Computed values

crystal  case  theory  TS Rh···C distance (bond cleavage) [Å]  absolute value of the transition-state imaginary frequency, frozen slab [cm⁻¹]  transition-state net Bader charge of the adsorbate [e]  zero-point vibrational energy correction to the forward reaction barrier [eV]
reaction Rh(hfac)(CO)2* → Rh(hfac)(CO)* + CO* on Rh(211) precovered with 5.6 CH3 per nm²  1.78 nm² cell, hfac: hexafluoroacetylacetonate  rev-vdW-DF2  2.94  42  -1.00  0.00